Simulation summary

1. HfZr₂Ni₄Ge₂Si₂ in Immm: AM05 (remark: doubtful: it includes the strain energy of another functional's geometry) energy of mixing from Zr3Ni4Ge2Si2 and Hf3Ni4Ge2Si2 in the Immm structure 13.89 meV/atom